Compound  Symmetry  Case  Theory  Remark  Result
(11-20)-oriented LaAu4AgGa2 surface  R-3m, no. 166  8.9 Å thick film  HSEsol  -  work function Φ 4.25 eV
Ni2Mo3O8  P6_3mc, no. 186  V_Mo[0] center, 26-atom simulation cell  SOGGA11  -  net magnetic moment of the simulation cell (spin only) 8 μ_B; largest atomic spin magnetic moment 1.566 μ_B
(010)-oriented TiGeN2O surface  Cc, no. 9  12.0 Å thick film  HSE06 hybrid DFT  -  ⟨d_NN⟩ 1.777 Å; film thickness measured between the outermost atomic centers 11.54 Å; shortest interatomic distance 1.720 Å
(110)-oriented Ti3MoSi4 surface  Cmc2_1, no. 36  11.7 Å thick film  r2SCAN+SOC  -  density of electronic states g(E) within roughly 0.2 eV on either side of the Fermi level 0.624 states/eV per atom
NaBi2TaO6  R3  W substituting for Ta, 1 in 4  HSE06 hybrid DFT  doubtful: it includes the strain energy of another functional's geometry  ΔE_sub 4.03 eV
(101)-oriented RhAuIn4 surface  P4/mmm, no. 123  3.7 Å thick film  HSEsol  doubtful: it includes the strain energy of another functional's geometry  γ_surf 0.83 J/m^2
ZrCr2Al4  I4/mmm, no. 139  Cr_Al[0] center, 28-atom simulation cell  DFT (PBEsol)  -  density of electronic states g(E) within roughly 0.4 eV on either side of the Fermi level 0.711 states/eV per atom
Ti2Pd3Ag  P4/mmm, no. 123  -  EAM (force field)  -  C44 54.90 GPa; ν_VRH 0.379; aggregate compressional wave velocity V_P 4.407 km s⁻¹; S-wave velocity of the polycrystalline material 1.949 km s⁻¹; θ_D from the mean sound velocity 257.9 K
(10-10)-oriented In2AlPAs2 surface  P-3m1, no. 164  6.7 Å thick film  HSE06 hybrid DFT  doubtful: it includes the strain energy of another functional's geometry  γ_surf 0.34 J/m^2
La3Rh9P2  P-3m1  neutral P vacancy, 28-atom cell, from the pure elements  DFT (PBEsol)  -  defect formation energy 3.77 eV
(11-20)-oriented MgCd2HgTe4 surface  P3m1, no. 156  11.5 Å thick film  DFT (PBEsol)  -  γ_surf 0.23 J/m^2
(110)-oriented Ti2Ag5 surface  I4/mmm, no. 139  10.2 Å thick film  WC  -  density of electronic states g(E) within roughly 0.2 eV on either side of the Fermi level 0.706 states/eV per atom